Calculated properties

orthorhombic Na₂S in Pnma, #62, compare: structure by PBE against the same structure => E_PBE − E_PBE(lower structure in the trial's report) 39 meV atom⁻¹
tetragonal LiOH in P4/nmm, #129, compare: structure by PBE against the same structure => E_PBE − E_PBE(lower structure in the trial's report) -10 meV atom⁻¹
rhombohedral Y₂Te₃ in R-3m, #166, compare: structure by PBE against the same structure => E_PBE − E_PBE(lower structure in the trial's report) 64 meV atom⁻¹
cotunnite HfO₂, compare: structure by PBE against the same structure => E_PBE − E_PBE(lower structure in the trial's report) 137 meV atom⁻¹
tetragonal CsOH·2H₂O in P4mm, #99, compare: structure by PBE against the same structure => E_PBE − E_PBE(lower structure in the trial's report) 8 meV atom⁻¹
rhombohedral Y₂O₃ in R-3c, #167, compare: structure by PBE against the same structure => E_PBE − E_PBE(lower structure in the trial's report) 52 meV atom⁻¹
hexagonal HfIrSi in P-62m, #189, compare: structure by PBE against the same structure => E_PBE − E_PBE(lower structure in the trial's report) 32 meV atom⁻¹